Calculated properties

[DFT (PBEsol)] tetragonal ordered ZnS0.5Te0.5 (space group I-42d, No. 122): mean electronic relative permittivity = 7.759, long-wavelength refractive index (mean over directions) = 2.786, birefringence (extraordinary less ordinary index) = 0.026
[PET-OMat-S+D3(BJ) (machine-learned potential)] SnGe7As8Se8 (space group P2): shear modulus (Hill average) = 15.57 GPa, Young's modulus (Hill average) = 39.00 GPa, highest zone-centre vibration of the computed cell = 309.7 cm⁻¹, energy of mixing from GeAsSe and SnAsSe in the Pnna structure = 3.538 meV/atom, Poisson's ratio (Hill average) = 0.252